tetragonal In1 Mg2 Pt1 Sr1 (space group I4mm, tetragonal), Hg_{In}, 1 in 5
functional: DFT-r2SCAN
DOS near EF (about ±0.4 eV): 0.490 states/eV per atom

perovskite YGaO3 (space group Pnma), Zn substituting for Ga, 1 in 8
functional: DFT-r2SCAN
substitutional energy: 3.09 eV

VNi5 (space group C2/m)
functional: MEAM (force field)
lowest zone-center optical phonon frequency (negative if imaginary): 160.7 cm-1

monoclinic Ga2 La3 Rh18 Si10 (space group C2, monoclinic), close pair
functional: DFT-HSE06
remark: doubtful: it includes the strain energy of another functional's geometry
pair interaction energy (negative = attractive): 0.004 eV

tetragonal Mg1 Mo2 Rh3 (space group P4/mmm, tetragonal)
functional: DFT-r2SCAN
cell length a: 2.800 Å
c lattice constant: 11.19 Å
calculated density: 9.931 g/cc
⟨dNN⟩: 2.697 Å
average bond length from Rh to its 12 closest atoms: 2.747 Å

tetragonal Ge2 Sn1 Sr2 (space group P4/mbm, tetragonal), neutral Ge_{Sn}, 30-atom cell
functional: HISS
remark: doubtful: the cell's symmetry or starting geometry may have kept it from a lower structure
DOS near EF (about ±0.4 eV): 0.357 states/eV per atom

cubic Al1 Cu1 Hf1 Ir1 (space group F-43m, cubic)
functional: DFT-r2SCAN
cell length a: 6.252 Å
calculated density: 12.53 g/cc
⟨dNN⟩: 2.707 Å
shortest interatomic distance d_min: 2.707 Å

Se3 Te1 W2, S_{Se} (site 1 of 3) in a sheet, 16.7% S
functional: DFT-PBEsol
DOS near EF (about ±0.4 eV): 0.239 states/eV per atom

cubic Ba2 O6 Sc1 Ti1 (space group Fm-3m, cubic), neutral Va_{O}, 30-atom cell
functional: HSE12
net spin magnetisation per cell: 1 μ_B
maximum site-projected spin moment: 0.162 μ_B

triclinic Ba2 S1 Se3 (space group P1, triclinic)
functional: DFT-r2SCAN
cell length a: 4.930 Å
unit-cell edge length b: 5.431 Å
c lattice constant: 8.553 Å

rhombohedral Al3 As8 Ga5 (space group R3m, rhombohedral), Be_{Al} (site 2 of 3), 1 in 9
functional: r2SCAN+rVV10
remark: doubtful
substitutional energy: 1.25 eV

monoclinic Cd1 Hg2 Se3 (space group Cc, monoclinic), Sb_{Cd}, 16.7% Sb
functional: DFT-PBEsol
calculated energy gap between occupied and unoccupied states: 0.000 eV

tetragonal As2 Cu2 Sr1 (space group P4/nmm, tetragonal), (100) surface plane, 10.6 Å film
functional: DFT (LDA)
DOS near EF (about ±0.2 eV): 0.335 states/eV per atom

monoclinic K1 Na1 O2 Zn1 (space group C2/c, monoclinic), (001) surface plane, 8.9 Å film
functional: HSE12
ionization energy: 4.78 eV

monoclinic Cl5 Cs2 Tl3 (space group C2/m, monoclinic), (100) surface plane, 6.7 Å film
functional: DFT-r2SCAN
ionization energy: 5.41 eV

orthorhombic P1 S2 Sc4 (space group Cmcm, orthorhombic)
functional: MACE-MPA-0 (machine-learned potential)
B0: 102 GPa

tetragonal Hf1 Mo1 Si4 (space group P4/mmm, tetragonal), (110) surface plane, 6.8 Å film
functional: DFT-r2SCAN
surface formation energy: 1.86 J m⁻²

tetragonal Cu1 Pd2 Sc1 (space group P4/mmm, tetragonal)
functional: DFT-PBEsol
DOS near EF (about ±0.4 eV): 0.393 states/eV per atom

monoclinic Mo1 Se8 Ti2 Zr1 (space group C2/m, monoclinic)
functional: rVV10
volume: 23.1 Å^3/atom

rhombohedral In3 N2 P1 (space group R3, rhombohedral), neutral Va_{P} (site 1 of 2), 24-atom cell, from the pure elements
functional: mBEEF
remark: doubtful: it includes the strain energy of another functional's geometry
ΔEf: 1.72 eV

monoclinic As1 In7 P6 (space group C2, monoclinic), neutral H_{i}, 28-atom cell
functional: DFT-PBEsol
remark: doubtful: it relaxed to a cell whose proportions differ from the given one's by over 8%
calculated largest eigenvalue gap in the neighborhood of the Fermi level: 0.451 eV
calculated energy gap between occupied and unoccupied states: 0.000 eV

orthorhombic Mn6 Pd1 Rh5 (space group Cmmm, orthorhombic), (010) surface plane, 6.4 Å film
functional: DFT-PBEsol
surface formation energy: 2.22 J m⁻²

rhombohedral Ir3 Y2 Zn1 (space group R-3m, rhombohedral), neutral O_{i}, 24-atom cell
functional: HISS
DOS near EF (about ±0.4 eV): 0.431 states/eV per atom

trigonal Al1 Ga2 In1 Se4 (space group P3m1, trigonal), Pb_{Al} (next to 1 In and 3 Se), 1 in 6
functional: rVV10
substitutional energy: 1.47 eV